1. BaMgAu2In in I-4m2: r2SCAN elastic constant (C11) 69.6 GPa, elastic constant (C12) 49.0 GPa, elastic constant (C13) 48.1 GPa, elastic constant (C33) 78.3 GPa, elastic constant (C44) 24.9 GPa, elastic constant (C66) 12.6 GPa